Task: estimate the HSE06 with spin–orbit coupling result for hole carriers in Mg2ScO2(BO3) (Pbam).
Answer: highest power factor over relaxation time (300 K) 10 ×10¹⁰ W/(m K² s), highest power factor over relaxation time (600 K) 18 ×10¹⁰ W/(m K² s) and highest power factor over relaxation time (900 K) 24 ×10¹⁰ W/(m K² s)

Task: estimate the r2SCAN result for Ta3S4 (P6_3/m).
Answer: volume 19.2 Å³ per atom